Calculations on MoO2Cl2 adsorbed on a full inhibitor layer of 3-hexyne (bound by hexyne → C6H9* + ½ H2; 2.7 per nm²), less one molecule per cell, on clean Cu(111) surface (1.48 nm² slab cell, gas phase at 10 Pa) with transition-state theory on r2SCAN+rVV10 (remark: not checked against measurements; with estimated vibrations) yield a log10(equilibrium coverage) of the molecularly adsorbed species at 400 °C, as a fraction of sites and with reactions neglected of -1.0.

With transition-state theory on HSE06-D3(BJ)//r2SCAN+rVV10, we obtain for PCl3 adsorbed on dried amorphous SiO2, with strained, exposed Si and 1.4 free OH per nm² (1.45 nm² cell, gas at 10 Pa) (remark: not checked against measurements; one patch of a glass that a learned potential made; the slab has a lower form) a log10(equilibrium coverage) of the molecularly adsorbed species at 250 °C, as a fraction of sites and with reactions neglected of -5.9.

Calculations on Mo(CO)6 adsorbed on a full inhibitor layer of HCOOH (bound by HCOOH → CHO2* + ½ H2; 7.2 per nm²), less one molecule per cell, on clean Mo(110) surface (1.54 nm² slab cell, gas phase at 10 Pa) with transition-state theory on rev-vdW-DF2//r2SCAN+rVV10 (remark: not checked against measurements; with estimated vibrations) yield a log10(equilibrium coverage) of the molecularly adsorbed species at 250 °C, as a fraction of sites and with reactions neglected of -8.3.

With transition-state theory on rev-vdW-DF2//r2SCAN+rVV10, we obtain for tetrakis(dimethylamido)hafnium adsorbed on a full inhibitor layer of butanethiol (bound by BuSH + OH* → C4H9S* + H2O; 5.2 per nm²) on amorphous InGaZnO4 surface with an OH density of 6.9 nm⁻² (1.16 nm² slab cell, gas phase at 10 Pa) (remark: not checked against measurements; one patch of a glass that a learned potential made; the slab has a lower form; with estimated vibrations) a log10(equilibrium coverage) of the molecularly adsorbed species at 250 °C, as a fraction of sites and with reactions neglected of -9.7.

Calculations on MoO2Cl2 adsorbed on a full inhibitor layer of butylamine (bound by BuNH2 + OH* → C4H10N* + H2O; 3.6 per nm²), less one molecule per cell, on amorphous Al2O3 surface with an OH density of 7.2 nm⁻² (1.11 nm² slab cell, gas phase at 10 Pa) with transition-state theory on HSE06-D3(BJ)//r2SCAN+rVV10 (remark: not checked against measurements; one patch of a glass that a learned potential made; the slab has a lower form; with estimated vibrations) yield a log10(equilibrium coverage) of the molecularly adsorbed species at 400 °C, as a fraction of sites and with reactions neglected of -3.8.

With transition-state theory on rev-vdW-DF2//r2SCAN+rVV10, we obtain for HfCl4 adsorbed on wurtzite CoO(0001) with 5.7 bridging OH per nm² (a model of cobalt's native oxide) (1.40 nm² cell, gas at 10 Pa) (remark: not checked against measurements; includes a rearrangement of the surface; this method nearly closes the oxide's gap) a log10(equilibrium coverage) of the molecularly adsorbed species at 250 °C, as a fraction of sites and with reactions neglected of 0.0.

With transition-state theory on HSE06-D3(BJ)//r2SCAN+rVV10, we obtain for HfCl4 adsorbed on a full inhibitor layer of (dimethylamino)trimethylsilane (bound by SiMe3(NMe2) + H* → SiC3H9* + C2H7N; 2.5 per nm²), less one molecule per cell, on amorphous HfO2 with 6.7 OH per nm² (1.19 nm² cell, gas at 10 Pa) (remark: not checked against measurements; one patch of a glass that a learned potential made; with estimated vibrations) a log10(equilibrium coverage) of the molecularly adsorbed species at 250 °C, as a fraction of sites and with reactions neglected of 0.0.

Calculations on (cyclopentadienyl)trimethoxohafnium adsorbed on a full inhibitor layer of acetic acid (bound by AcOH → C2H3O2* + ½ H2; 7.6 per nm²), less one molecule per cell, on clean Ru(0001) surface (1.57 nm² slab cell, gas phase at 10 Pa) with transition-state theory on rev-vdW-DF2//r2SCAN+rVV10 (remark: not checked against measurements; with estimated vibrations) yield a log10(equilibrium coverage) of the molecularly adsorbed species at 250 °C, as a fraction of sites and with reactions neglected of -9.1.

With transition-state theory on HSE06-D3(BJ)//r2SCAN+rVV10, we obtain for bis(ethylcyclopentadienyl)ruthenium adsorbed on a full inhibitor layer of 1,2,4-triazole (bound by triazole + NH2* → C2H2N3* + NH3; 3.4 per nm²) on amorphous Si3N4 with 4.3 NH2 and 4.3 NH per nm² (1.16 nm² cell, gas at 10 Pa) (remark: not checked against measurements; one patch of a glass that a learned potential made; the slab has a lower form; with estimated vibrations) a log10(equilibrium coverage) of the molecularly adsorbed species at 250 °C, as a fraction of sites and with reactions neglected of -6.1.

With transition-state theory on rev-vdW-DF2//r2SCAN+rVV10, we obtain for bis(tert-butylimido)bis(dimethylamido)molybdenum adsorbed on a full inhibitor layer of trimethoxy(propyl)silane (bound by Si(nPr)(OMe)3 → SiC5H13O2* + CH3O*; 1.7 per nm²), less one molecule per cell, on clean TiN(100) surface (1.78 nm² slab cell, gas phase at 10 Pa) (remark: not checked against measurements; with estimated vibrations) a log10(equilibrium coverage) of the molecularly adsorbed species at 250 °C, as a fraction of sites and with reactions neglected of -16.3.

Calculations on MoCl5 adsorbed on a full inhibitor layer of 1-hexene (bound by BuCHCH2 → C6H11* + ½ H2; 3.4 per nm²), less one molecule per cell, on clean W(110) surface (1.48 nm² slab cell, gas phase at 10 Pa) with transition-state theory on optB88-vdW//r2SCAN+rVV10 (remark: not checked against measurements; with estimated vibrations) yield a log10(equilibrium coverage) of the molecularly adsorbed species at 400 °C, as a fraction of sites and with reactions neglected of 0.0.

With transition-state theory on HSE06-D3(BJ)//r2SCAN+rVV10, we obtain for tricarbonyl(trimethylenemethane)ruthenium adsorbed on a full inhibitor layer of acetic acid (bound by AcOH + OH* → C2H3O2* + H2O; 4.5 per nm²), less one molecule per cell, on monoclinic ZrO2(-111), hydroxylated (4.5 bridging OH per nm²) (1.33 nm² slab cell, gas phase at 10 Pa) (remark: not checked against measurements; with estimated vibrations) a log10(equilibrium coverage) of the molecularly adsorbed species at 250 °C, as a fraction of sites and with reactions neglected of -4.8.